Calculated properties

Calculations on BiNbS2 [P-6m2, hexagonal] with rev-vdW-DF2 yield a D_calc of 6.98 g/cc, an energy relative to competing phases of 6 meV per atom and a N(E_F) of 0.22 per eV per atom.
When LuF3 (orthorhombic, Pnma) is measured, the density is 8.3 g/cm³ (298 K). With r²SCAN, we obtain for LuF3 [Pm-3m] a D_calc of 4.96 g/cc and a cohesive energy of 6.05 eV atom⁻¹.
Calculations on LiMgIn2 [P4/mmm] with r²SCAN yield a D_calc of 5.06 g/cc and an energy relative to competing phases of 17 meV per atom.
With r²SCAN, we obtain for Ba2Al2GeSi [Pmm2, orthorhombic] a D_calc of 4.22 g/cc, an energy relative to competing phases of 2 meV per atom, a cohesive energy of 3.82 eV atom⁻¹ and a N(E_F) of 0.47 per eV per atom.
With r²SCAN, we obtain for Ni3ZnInS2 [R-3m] a D_calc of 6.59 g/cc, a cohesive energy of 3.83 eV atom⁻¹ and a N(E_F) of 0.421 per eV per atom.
Calculations on BaMgAs2O7 [P-1, triclinic] with r²SCAN yield a D_calc of 4.76 g/cc, an energy relative to competing phases of 6 meV per atom and a cohesive energy of 4.84 eV atom⁻¹.
With r²SCAN, we obtain for FeTeS [P213, cubic] a D_calc of 7.13 g/cc, an energy relative to competing phases of 179 meV per atom and a cohesive energy of 3.48 eV atom⁻¹.
Calculations on BaMn2P2 [I4/mmm, tetragonal] with r²SCAN yield a D_calc of 4.82 g/cc, an energy relative to competing phases of -225 meV per atom and a cohesive energy of 4.10 eV atom⁻¹.
Calculations on V2OBr4 [C2/m, monoclinic] with r2SCAN+rVV10 yield a D_calc of 4.47 g/cc, an energy relative to competing phases of -26 meV per atom and a cohesive energy of 4.22 eV atom⁻¹.
Calculations on TlMo6S8 [R-3] with r²SCAN yield a D_calc of 5.86 g/cc, an energy relative to competing phases of 35 meV per atom, a cohesive energy of 4.74 eV atom⁻¹ and a N(E_F) of 0.67 per eV per atom.
Calculations on LaPdH3 [Pm-3m, cubic] with r²SCAN yield a D_calc of 7.25 g/cc, an energy relative to competing phases of 65 meV per atom and a N(E_F) of 0.27 per eV per atom.
Calculations on NbMoTe2Se2 [P-6m2, hexagonal] with rev-vdW-DF2 yield a D_calc of 7.20 g/cc, an energy relative to competing phases of 2 meV per atom and a N(E_F) of 0.52 per eV per atom.